Computed values

zinc-blende GaAs (space group F-43m), B on Ga's site next to O on As's site, charge -1, Cs symmetry by r2SCAN => length of the O–B bond at the defect center in a supercell of 64 lattice sites with single-k-point sampling 1.308 angstrom, net μ_spin 0 μB